{"formula": "BaGeSb", "sg": "P-6m2", "xc": "GGA-PBEsol", "remark": "without LO-TO splitting", "maximum zone-center phonon frequency (no LO-TO splitting) [cm^-1]": 153}